DFT results

Q: What does DFT (r2SCAN) give for a sulfur dopant on an oxygen site in low quartz (SiO2)?
A: The Bader charge of the S atom (defect charge +2) is -0.18 e.